r²SCAN+U+rVV10 shifted to the HSE06 gap gives triclinic RbMgFe2Br8 (#1) a refractive index at 589 nm (nearly perpendicular to the bc plane) of 2.02, a refractive index at 589 nm (at 6° from b) of 2.02 and a refractive index at 589 nm (along c) of 2.10. r²SCAN predicts that tetragonal Y5IrZn4 (#123) has a unscreened plasma energy of free electrons of 4.06 eV, a least unscreened plasma energy over polarisations of 3.17 eV, a lowest plasmon of 12.82 eV, a plasmonic quality −ε1/ε2 at 633 nm of 0.07, a sunlight absorbed by an opaque piece of 46 % and a daylight through a 10 nm film of 31 %.